Computed values

orthorhombic barium disilicate / HSE06 / net magnetic moment μ: 0.00 Bohr magnetons per atom
rhombohedral gadolinium borate in R-3c / r2SCAN / ρ: 5.78 g/cm3 / E_compound − E_competing phases: 43 meV per atom / atomisation energy per atom: 7.01 eV atom⁻¹
orthorhombic Sr3BSbN2 in Pnma, (011) surface / r2SCAN+rVV10 (remark: perhaps lowered by a distortion) / surface energy per unit area: 0.76 J/m^2
tetragonal KZr3Te2 in P4/mmm / r2SCAN / bulk elastic modulus: 56 GPa
monoclinic Li4Cu2SbAsS8 in Cm / r2SCAN / optical dielectric constant calculated with r2SCAN: 6.33
rhombohedral RbLuO2 in R-3m, (10-17) surface / r2SCAN / surface energy per unit area: 0.66 J/m^2
orthorhombic PrRhGe2 in Cmcm / r2SCAN / bulk elastic modulus: 111 GPa
trigonal Co2TeO6 in P-31m / r2SCAN+U+rVV10 / ΔHf: -1.10 eV atom⁻¹